When Cu substituting for Co (site 2 of 2) in Co3Se4O10Cl2 (space group C2/m) (1 in 6) is calculated with DFT (PBEsol), the net spin moment of the cell is 16 μB and the largest spin moment on one atom is 2.560 μB.

We ran r2SCAN meta-GGA on O substituting for F in BaPbF6 (space group R-3m) (4.17% O) and found that its net spin moment of the cell is 1 μB and its largest spin moment on one atom is 0.910 μB.